DFT results

crystal & symmetry & functional & volume [A^3/atom] \\
\hline
Cu₂HfGa & Fm3̄m & r2SCAN & 14.5 \\
LiCaCo(OH)6 & P-31c & r2SCAN+rVV10 & 8.0 \\
Li₁₁Sm₂Rh₃ & P4/mmm & r2SCAN & 19.5 \\
Li₅CuS₃ & P3m1 & HSE06 & 14.9 \\
LaZnGa & P6₃/mmc & r2SCAN & 23.4 \\
BaCuMnS₃ & Cmcm & r2SCAN & 20.6 \\
Ac₂MgS₄ & Fddd & r2SCAN & 30.1 \\
ThSn₂Te₄ & I4̄2d & r2SCAN+rVV10 & 31.9 \\